Calculated properties

formula & symmetry & theory & remark & calculated minimum direct energy gap [eV] \\
\hline
Pm$_2$Be$_2$GeO$_7$ & P$\bar{4}$2$_1$m, No. 113 & DFT-HSE06 & 4f levels left out & 6.28 \\
CeFe(PO4)2 & P-3 & r2SCAN+U & - & 1.15 \\